Compound & Space group & System & Functional & Remark & Result \\
\hline
ordered Mg$_{0.5}$Zn$_{0.5}$Se & P$\bar{4}$m2, no. 115 & Fe-on-Zn substitution, alloy with ordered site occupancies, growth conditions best suited to forming the defect, μ_Fe − μ_Fe(elemental) = -0.36 eV, μ_Zn − μ_Zn(elemental) = -1.24 eV & r2SCAN+rVV10 with HSE06 band edges & not checked against measurements & formation energy (charge +1, Fermi level at VBM) -0.72 eV; formation energy (charge 0, Fermi level at VBM) 0.33 eV; formation energy (charge -1, Fermi level at VBM) 3.27 eV; defect formation enthalpy with the Fermi energy at midgap 0.33 eV \\
α-cristobalite SiO2(101) with 4.9 single silanols per nm² & - & etch step (*O)3SiCl + HCl(g) + H2O(g) → (*O)2SiCl2 + *OH + H2O(g) (HCl breaking the Si-O back bond, with H2O as the proton's relay), 1.63 nm² cell & HSE06-D3(BJ)//r2SCAN+rVV10 & not checked against measurements; a proton is already shared or passed in the adsorbed state & combined adsorption energy E$_{ads}$ of both molecules in the pre-reaction complex (negative if favourable) -1.34 eV \\